1. SrYZn2Ga2 (P-3m1): LDA formation enthalpy -0.54 eV atom⁻¹